trigonal NaY₂Al₇C₇ [#164] by r2SCAN meta-GGA → computed electronic band gap 0.42 eV
monoclinic MnFe₄Te₄ [#5] by r2SCAN meta-GGA → density 7.00 g cm⁻³, E_coh 3.53 eV per atom, Fermi-level density of states 0.104 per eV per atom
Li10Lu10O19 [P21/m], (100) surface by r2SCAN meta-GGA → surface formation energy 1.34 J m⁻²
monoclinic Cs₂BaSrH₆ [#14] by a fit to the RPA's screening (on r²SCAN's bands) → inverse screening length 1.13 Å⁻¹
orthorhombic Sc₂ZrN₂ [#71] by r2SCAN meta-GGA → shear modulus μ 108 GPa, Young's modulus 266 GPa
monoclinic Zn₂Ga₄Se₅S₃ [#4] by r²SCAN+rVV10 → hydrogenic donor binding energy 29.6 meV, donor Bohr radius 25.5 Å, static dielectric constant for point-charge screening 9.5
LiCaLuMg3N4 [Pc] by r2SCAN meta-GGA → atomic volume 12.3 Å³/atom
tetragonal MgNiSiO₄ [#91] by r²SCAN+U → computed electronic band gap 4.15 eV
trigonal Gd₄Bi₂O₉ [#164] by r2SCAN meta-GGA → net magnetization 0.00 μB per atom
triclinic PdHf₇O₁₆ [#1] by r2SCAN meta-GGA → compression modulus 178 GPa
cubic HfOs [#221] by r2SCAN meta-GGA → formation enthalpy -0.77 eV per atom; vs expt.: formation enthalpy -93.4 kJ/mol, or -0.484 eV/atom
monoclinic Zn₂SbN₃ [#12], (131) slab by r²SCAN+rVV10 → surface formation energy 1.15 J m⁻²